1. pristine Ru(0001), isopropoxodimethylaluminium adsorbed on a full inhibitor layer of butanethiol (bound by BuSH → C4H9S* + ½ H2; 5.7 per nm²), less one molecule per cell,, 1.57 nm² cell, gas at 10 Pa: transition-state theory on r2SCAN+rVV10 (remark: not checked against measurements; with estimated vibrations) log10(equilibrium coverage) of the molecularly adsorbed species at 250 °C, as a fraction of sites and with reactions neglected -8.9